DFT results

| Compound | System | Method | Remark | Ground-state partial charge on W from Bader analysis [e] | W Bader charge (core-hole state, incl. hole charge) [e] | Initial-state ΔBE(W 4f7/2) range across like atoms (max − min) [eV] |
|---|---|---|---|---|---|---|
| W(110)-(2×1) with 0.5 ML of O in threefold hollow sites | surface W atom (bonded to O and 10 W, and to F of the adsorbate; 1.2 Å below the adsorbate-free surface's top heavy atom; one of 3 alike) beside reacted MoF6 (split into F5Mo (on O and W) and F (on W)), θ = 0.88 nm⁻² | r²SCAN on r²SCAN+rVV10 geometries | other products may be lower | 0.65 | 0.11 | 0.15 |